Computed values

β-Si3N4 in P63/m, Ti on Si's site next to interstitial H, charge -2, spin 1/2, about Cs symmetry, nucleus: Si with 4 N at 1.63 to 1.76 Å, 3.02 Å from the atom with the most spin, mean of 2 alike by r2SCAN on HSE06 geometries -> integrated spin magnetization in the atom's Voronoi volume 0.009 electrons
gas-phase proton-transfer reaction SiF₄ + HCl → SiClF₃ + HF by PW6B95-D3(BJ)//ωB97X-D3(BJ) -> enthalpy change from reactants to products at 298 K 55.0 kJ mol⁻¹
interstitial Ca in amorphous Ta₂O₅, charge +2, Fermi level at mid-gap, mean over cells' lowest sites by HSE06 on r2SCAN geometries (remark: not checked against measurements; a learned potential made the glass) -> formation energy with μ_Ca set to the energy of an isolated Ca atom -7.97 eV
monoclinic HfO2 in P21/c, C on O's site next to interstitial H, on the O site with 4 Hf neighbours at a mean 2.20 Å, net spin 1 μB at charge 0 and 0 μB at charge -1, in a metastable form at charge 0 by HSE06 (remark: one charge is never the lowest (negative U); such barriers missed their lab check, and real ones can be far lower) -> classical electron-capture energy barrier from the crossing of the configuration-coordinate curves, initial charge 0 1.01 eV, electron capture barrier from Marcus theory (initial charge state 0) 1.03 eV
melt-quenched amorphous InGaZnO₄ (quench rate 270 K/ps), O atom (bonded to 1 In, 2 Ga and 1 Zn at 1.85 to 2.17 Å), defect-free, quenched sample 3 by HSE06 on r2SCAN geometries (remark: such values missed their lab check; a learned potential made the glass) -> NQCC C_Q for ¹⁷O 2.02 MHz
amorphous InGaZnO_x (In/Ga/Zn molar ratio 2/1/1), Zn atom (neighbours O at 1.87, 2.06, 2.20 and 2.20 Å; H at 1.90 Å; nearest metal Ga at 2.85 Å; 1.9 Å from the defect) at an O vacancy holding two H (charge 0; as two H on metals; the missing O was bonded to 2 In and 2 Zn; nearest metals Zn at 2.0 Å, In at 2.1 Å, In at 2.2 Å, Zn at 2.5 Å and Zn at 3.4 Å) by r2SCAN ΔSCF (remark: not checked against measurements; a learned potential made the glass) -> ΔBE(Zn 2p) relative to the Zn mean in the defect-free film 0.54 eV
Cl on O's site in amorphous In-Ga-Zn oxide (In:Ga:Zn = 10:1:1), at an O site originally bonded to Ga at 1.84 Å, In at 2.04 Å, In at 2.14 Å, Fermi level at the conduction band minimum, against ½Cl2 and ½O2 by DD-PBE0 (remark: a learned potential made the glass; not checked against measurements; one site in one model; the ion has left its site, so it's more like an interstitial near a neutral vacancy; includes a lasting rearrangement of the glass) -> charged-state formation energy (q = -1) 2.28 eV
bixbyite In₂O₃ in Ia-3, No. 206, interstitial F (Fᵢ), charge 0, spin 1/2, about C1 symmetry, nucleus: In with 5 O at 2.11 to 2.21 Å and 1 F at 2.12 Å, 3.16 Å from the atom with the most spin by r2SCAN on HSE06 geometries -> quadrupolar coupling constant CQ of ¹¹⁵In 217 MHz, integrated spin magnetization in the atom's Voronoi volume -0.002 electrons
alpha-quartz SiO₂, Al–Cu defect pair (Al_Si–Cuᵢ), charge +1, spin 1/2, about C1 symmetry, nucleus: Al with 4 O at 1.67 to 1.81 Å, part of the defect, 2.73 Å from the atom with the most spin by HSE06 (remark: the isotropic part lacks core polarization) -> isotropic component of the aluminum-27 hyperfine interaction -4.50 MHz, axial part b of the aluminum-27 hyperfine interaction (A∥ = A_iso + 2b) 0.79 MHz
Si₂N₂O in Cmc2₁, No. 36, Fe-on-Si substitution (Fe_Si), charge 0, spin 2, about C1 symmetry, nucleus: Fe with 1 O at 1.77 Å and 3 N at 1.81 to 1.88 Å, part of the defect and with the most spin by DD-PBE0 on HSE06 geometries (remark: transition-metal guests' couplings missed their lab check; the orbital term is left out, and may be large) -> isotropic hyperfine constant a of iron-57 -15.7 MHz, iron-57 axial hyperfine constant (A∥ − A_iso)/2 1.96 MHz
beta-Ga₂O₃, Cr-on-Ga substitution (Cr_Ga), octahedral Ga site, neutral, 3 unpaired electrons, averaged over directions by r2SCAN + T-matrix and Boltzmann transport (remark: this method missed its lab check; leaves out scattering by the defect's spin or reorientation) -> number density of defects degrading the 300 K lattice thermal conductivity by 10% 5e+20 cm^-3
wurtzite Al₀.₆₇Sc₀.₃₃N containing 8.33 at.% lanthanum relative to total cations, (0001) film at -3% biaxial strain, one quasi-random Al28Sc16La4N48 cell, single domain by r2SCAN+rVV10 (remark: not checked against measurements) -> stress-form piezoelectric constant (e33) 1.72 C/m², stress-form piezoelectric constant (e31) -0.69 C/m², stress-form piezoelectric constant (e15) -0.71 C/m², piezoelectric modulus e31,f of a laterally clamped film -1.49 C/m²
Be + Lu system (two neutral atoms in free space), lowest electronic state found, classical scattering by the repulsive part of the potential, by centre-of-mass energy by scalar-relativistic PBE0 (remark: not checked against measurements) -> momentum transfer cross-section σmt at a collision energy of 100 eV 2.38 Å², momentum transfer cross-section σmt at a collision energy of 300 eV 1.31 Å², momentum transfer cross-section σmt at a collision energy of 1000 eV 0.605 Å², momentum transfer cross-section σmt at a collision energy of 3000 eV 0.267 Å²
amorphous InGaZnO_x (In/Ga/Zn molar ratio 2/3/1), O atom (of a hydroxyl; neighbours Ga at 1.93 Å (which has 4 O), In at 2.17 Å (6 O); H at 0.986 Å; 0.99 Å from the defect) at interstitial H (charge -1; as a hydroxyl; nearest metals Ga at 2.4 Å, In at 2.6 Å, Ga at 2.6 Å, In at 3.0 Å and Zn at 3.1 Å) by r2SCAN (remark: such values missed their lab check; a learned potential made the glass; metals trap two of the electrons, and in HSE06 such forms are almost never as stable as charge +1) -> NQCC C_Q for ¹⁷O 6.88 MHz, EFG asymmetry parameter η 0.38
amorphous InGaZnO_x (In/Ga/Zn molar ratio 1/1/4), Zn atom (bonded to 5 O at 1.97 to 2.39 Å), defect-free, quenched sample 4 by HSE06 on r2SCAN geometries (remark: such values missed their lab check; a learned potential made the glass) -> C_Q(⁶⁷Zn) 28.1 MHz
complexation equilibrium [Y(HO₂)(H₂O)₆]²⁺ + HO₂⁻ ⇌ [Y(HO₂)₂(H₂O)₅]⁺ + H₂O in water, ligand, in any protonation state: peroxide by r2SCAN-D4/SMD//B3LYP-D4 with 12 explicit outer waters (remark: the same calculation in ωB97M-V/SMD missed its lab check; the method's mean absolute error on like measurements is 1.9 log units) -> lg K for complex formation at 25 °C 4.0
amorphous In-Zn mixed oxide with a molar In-to-Zn ratio of 1:1, O atom (neighbours Zn at 2.08 Å (which has 4 O), In at 2.11 Å (5 O), In at 2.23 Å (6 O), In at 2.25 Å (5 O)), defect-free, quenched sample 2, 1 eV broadening, energy scale calibrated to ZnO's measured peak by r2SCAN with a full core hole (remark: such values missed their lab check; a learned potential made the glass) -> O K-edge onset energy (σ = 0.25 Mb) 531.41 eV, O K-edge XAS centroid (528–548 eV) 538.20 eV, energy position of peak 1 of 3 in the O K-edge X-ray absorption near-edge structure 532.8 eV, O K-edge NEXAFS peak energy (2nd peak out of 3) 537.2 eV, energy of the 3rd of 3 peaks in the O K-edge XAS spectrum 542.6 eV
oxygen vacancy near the a-Al₂O₃/a-In₃GaZn₂O₈ interface, 0.6 Å into the amorphous In3GaZn2O8 from interface 2, total charge 0, reaction: the O vacancy + H2 → 2 H on its cations by r2SCAN + transition-state theory with a kT/h prefactor (remark: one path at one site in one model; more than one step, with one saddle converged; a lower spin state wasn't relaxed; not checked against measurements) -> order of magnitude, log10(k/s⁻¹), of the forward rate with zero-point vibrational energy correction at 125 °C 8.0, order of magnitude, log10(k/s⁻¹), of the forward rate with zero-point vibrational energy correction at 400 °C 10.2
clean Si-Co-Si trilayer-terminated CoSi₂(111), Cl atom (bonded to Mo) of intact adsorbed MoO2Cl2, coverage 0.91 per nm² by r2SCAN ΔSCF on r2SCAN+rVV10 geometries (remark: its lab check passed, but had no case like this; partly dissociated, with a bond stretched by over 18%) -> BE(Cl 2p3/2) relative to the Fermi edge with single-line experimental calibration 197.19 eV
ZrPbO₃ in Pbam, No. 55, Y-on-Zr substitution (Y_Zr), in the growth that favours it most, with chemical potentials relative to the elements of -8.3 eV for Y and -9.04 eV for Zr by r2SCAN with HSE06 band edges (remark: not checked against measurements) -> formation energy in the -1 charge state with the Fermi level at the valence band maximum 2.07 eV, midgap formation energy 0.14 eV
O vacancy with 2 Al in place of 2 Hf beside it near the interface of monoclinic HfO2(001) on amorphous SiO2, 0.7 Å into the monoclinic HfO2 from interface 1 by HSE06 (remark: one site in one model; one charge is only metastable; this method missed its lab check) -> E(0/-1) − Ev, m-HfO₂ 5.78 eV
AlMo₃ in Pm-3n, No. 223, free-standing (100) slab, 0.68 nm thick,, 5 atomic layers, both faces Al/Mo-terminated by PBEsol + non-self-consistent spin-orbit coupling on rescaled r2SCAN geometries (remark: functionals differ widely on its moments) -> density of states at the Fermi level 0.751 states/(eV atom)
the gas-phase dissociative ionization e⁻ + B(SiH3) → B⁺ + SiH3 + 2 e⁻ by PBE0-D3(BJ)//ωB97X-D3(BJ) (remark: not checked against measurements; a structure keeps a stray imaginary mode) -> thermochemical reaction threshold ΔE(0 K) 11.11 eV
amorphous Ga-Zn oxide (Ga:Zn = 2:1), hydroxyl's O at interstitial H (charge +1) by r2SCAN ΔSCF (remark: a learned potential made the glass; some sites include a lasting rearrangement of the glass) -> site-to-site variation (1σ) in the O 1s core-level shift across 6 sites 0.34 eV